DFT results

4H-SiC, substitutional sulfur impurity at the carbon site paired with a substitutional vanadium impurity at the silicon site, 4H polytype, charge +2, spin 1/2, on the quasi-cubic site of C and the quasi-cubic site of Si, about Cs symmetry, nucleus: V with 4 C at 1.88 to 2.33 Å, 1 S at 2.38 Å and 1 Si at 2.61 Å, part of the defect and with the most spin by PBEsol on HSE06 geometries (remark: not checked against measurements) -> CQ(⁵¹V) 6.25 MHz